Calculated properties

According to PET-OMat-S (machine-learned potential), 3C-CSi has an energy relative to the P3m1 structure of -4.09 meV/atom.